r2SCAN shifted to the HSE06 gap predicts that trigonal RhNa$_{2}$RbH$_{6}$ in P$\bar{3}$m1 has an onset of direct absorption at 1 per μm of 3.66 eV, a calculated onset above band gap of 0.20 eV, an onset of direct absorption at 10 per μm of 4.67 eV, a direct absorption at 589 nm of 0.00 per μm and an efficiency of an ideal solar cell 0.5 μm thick by direct absorption of 0.8 %.